Calculated properties

Ta2Nb10Sn3As (Pmmm), Pb substituting for Sn (next to 10 Nb and 2 Ta), 1 in 6
functional: r2SCAN
N(E) within ~0.4 eV of EF: 0.931 states/eV per atom